DFT results

| Crystal | System | Method | Remark | Binding energy Eb of the magnesium 2p3/2 level with respect to the vacuum level of the surface without adsorbates (calibrated to one measured line) [eV] |
|---|---|---|---|---|
| pristine MgO (100) facet | surface Mg atom (bonded to 5 O, and to Cl of the adsorbate; 0.1 Å above the adsorbate-free surface's top heavy atom; one of 3 alike) beside intact adsorbed SiHCl3, at a coverage of 0.71/nm² | HSE06 ΔSCF on r²SCAN+rVV10 geometries | its lab check passed, but had no case like this; its calibration, in a metal, may not carry over; a bond of the surface opens | 53.94 |